With r²SCAN ΔSCF, we obtain for an O atom (of a hydroxyl; neighbours Zn at 2.05 Å (which has 4 O), Zn at 2.09 Å (5 O), In at 2.28 Å (6 O); H at 0.971 Å; 0.97 Å from the defect) at interstitial H (charge +1; as a hydroxyl; nearest metals Zn at 2.3 Å, Zn at 2.3 Å, Zn at 2.5 Å, In at 2.6 Å and Ga at 2.9 Å) in amorphous InGaZnO4 (remark: a learned potential made the glass; without the cell's charged background, about 0.2 eV higher per unit of positive charge) a core-level O 1s binding-energy shift (relative to its element's mean in the defect-free film) of 1.92 eV. With LAK ΔSCF on r²SCAN geometries, we obtain for an O atom (neighbours In at 2.18 Å (which has 5 O), In at 2.20 Å (6 O), In at 2.22 Å (5 O), In at 2.40 Å (6 O); 2.4 Å from the defect) at an O vacancy holding one H (charge +1; as H on metal; the missing O was bonded to 4 In; nearest metals In at 2.0 Å, In at 2.4 Å, In at 2.5 Å, In at 2.6 Å and In at 3.2 Å) in amorphous In-Ga-O with In:Ga = 3:1 (remark: not checked against measurements; a learned potential made the glass; without the cell's charged background, about 0.2 eV higher per unit of positive charge) a core-level O 1s binding-energy shift (relative to its element's mean in the defect-free film) of -0.13 eV. With r²SCAN ΔSCF, we obtain for the O self-interstitial in rutile tin dioxide (P4₂/mnm) (charge 0, atom: O with 1 O at 1.50 Å and 2 Sn at 2.04 to 2.20 Å, part of the defect) (remark: such values missed their lab check) a core-level O 1s binding-energy shift (relative to the perfect crystal) of 1.51 eV, an initial-state part of the O 1s shift (relative to the perfect crystal) of 1.37 eV and a final-state (screening) part of the O 1s shift (relative to the perfect crystal) of 0.14 eV. Calculations on a surface O atom (bonded to H and 2 La; accepting an H bond from O; level with the surface's top heavy atom) of hydroxylated hexagonal La2O3(0001), with 10.0 OH per nm² with HSE06 ΔSCF on r²SCAN+rVV10 geometries (remark: its lab check passed, but had no case like this; one of several forms of this termination; the surface is metastable, as it has a lower form; the substrate's O line converged slowly; a little less sure, as it converged slowly) yield a core-level O 1s binding-energy shift (relative to the substrate's own line) of 2.12 eV. Calculations on an O atom (neighbours Ga at 1.83 Å (which has 4 O), Ga at 1.91 Å (5 O), Ga at 1.93 Å (6 O)) in amorphous Ga2O3 (defect-free, quenched sample 2) with LAK ΔSCF on r²SCAN geometries (remark: not checked against measurements; a learned potential made the glass) yield a core-level O 1s binding-energy shift (relative to its element's mean in the defect-free film) of 0.06 eV. With r²SCAN ΔSCF, we obtain for an O atom (bonded to 3 Al at 1.76 to 1.80 Å; bonded to the added Al; 2.0 Å into the amorphous Al2O3 from the electrode's outer plane) at Al on Ta's site (0.3 Å outside the electrode's outer plane) in a stack of metal-insulator-metal stack (amorphous Al₂O₃, TaN(001) electrodes, O excess of 4.8 atoms/nm²) (remark: atoms' shifts narrowly missed their lab check; one small model of the interface; the stack has a lower, rebuilt form) a core-level O 1s binding-energy shift (relative to the same atom without the defect) of 0.71 eV. With r²SCAN ΔSCF on HSE06 geometries, we obtain for an O atom (bonded to 2 Al at 1.80 to 1.81 Å and 1 Ga at 2.05 Å; 1.5 Å from the defect's centre; 0.8 Å into the amorphous Al2O3 from the interface at the Ga face (0001) of GaN) at an O vacancy (charge +2; 0.8 Å into the amorphous Al2O3 from the interface at the Ga face (0001) of GaN) in a stack of Al2O3 on GaN(0001) (remark: atoms' shifts narrowly missed their lab check; one small model of the interface; the glass has partly ordered; includes a wider rearrangement of the stack) a core-level O 1s binding-energy shift (relative to the same atom without the defect) of 1.71 eV. With PBEsol ΔSCF on r²SCAN+rVV10 geometries, we obtain for an O atom (bonded to C) of intact adsorbed CO on 0.25 ML O(fcc)/Ir(111)-(2×2) (coverage 0.98 per nm²) (remark: not checked against measurements) a core-level O 1s binding-energy shift (relative to O bonded to C in gaseous CO, after adding the adsorbate-free surface's work function) of -4.86 eV.